Simulation summary

| Formula | System | Functional | Remark | Rice-Wang change in the work of separation per solute atom (negative if embrittling) (solute left where the cleavage finds it) [eV] |
|---|---|---|---|---|
| (111) twin boundary of MnP-structure NiSi doped with F on an interstitial site | areal solute density 1/1.14 nm⁻² | GGA-PBEsol | not checked against measurements; the cut leaves faces that lie above the crystal's plain ones | -2.14 |